Simulation summary

Calculations on Na₂ThBr₆ in P-31m, trigonal with MACE-MPA-0+D3(BJ) (machine-learned potential) yield a ΔHf of -1.96 eV atom⁻¹.